rev-vdW-DF2 gives Hf2Sn3S2Se8 in P3m1 an average volume per atom of 25 Å^3/atom.
GGA-PBEsol gives Cs2CuTe2 in C2/m (on the lattice of Cs2PdTe2) a mean density of states in a window of roughly ±0.2 eV centred on EF of 0.417 states/eV per atom.